At the harmonic transition-state theory on rev-vdW-DF2 level, the reaction Pt(CH3)3(Cp)* → Pt(CH3)3* + (Cp)* on Si-terminated PtSi(011) (axes b < a < c) precovered with 2.5 H per nm² (lateral cell area: 1.58 nm²) (remark: this method missed its lab check on clean surfaces' barriers; the path may rise further; only an estimate, as no saddle converged; may be too fast, as any rise to the separated fragments isn't counted) shows a log10 of the forward rate constant in s⁻¹ (200 °C) of 9.8, a log10 of the forward rate constant in s⁻¹ (300 °C) of 10.3 and a log10 of the forward rate constant in s⁻¹ (400 °C) of 10.6.
According to DD-r2SCAN, a Si–Zn defect pair (Siᵢ–Zn_Si) in diamond cubic silicon (net spin moment: 0 μB for charge +2, 1 μB for charge +1) (remark: it has rearranged away from the named sites; such values missed their lab check) has a relaxation energy (charge +2, from the geometry of charge +1) of 0.01 eV, a Huang Rhys factor (charge +2, from the geometry of charge +1) of 0.33, an effective phonon energy (charge +2, along the +2/+1 configuration coordinate) of 34 meV, a relaxation energy (charge +1, from the geometry of charge +2) of 0.01 eV, a Huang Rhys factor (charge +1, from the geometry of charge +2) of 0.32 and an effective phonon energy (charge +1, along the +2/+1 configuration coordinate) of 34 meV.
At the r2SCAN level, Sn diffusion via vacancies in Ru₂Al₃ (I4/mmm, No. 139) (occupying the Al lattice site, associated with a missing Al atom) shows a Bader charge of Sn (in the lowest state) of 0.49 e, a magnetic moment of Sn (in the lowest state) of 0 μB, a relaxation volume (in the lowest state) of 0.4 Å³, a shortest Sn-Ru distance (in the lowest state) of 2.63 Å and a shortest Sn-Al distance (in the lowest state) of 2.92 Å.
According to r2SCAN molecular dynamics, the recoil ejection of Al from the surface of aluminum (111) (clean starting surface, added oxygen coverage 7.3 nm⁻²) (outward kick perpendicular to the surface on the Al atom (8 Al-Al plus 2 Al-O surface bonds, 0.70 Å below the top atom), 0.83 nm² supercell at 0 K) (remark: not checked against measurements) has an outward kinetic energy left to the Al once it has escaped (estimated after a recoil of 7.078 eV) of 0.15 eV and an outward kinetic energy left to the Al once it has escaped (estimated after a recoil of 9.159 eV) of 2.48 eV.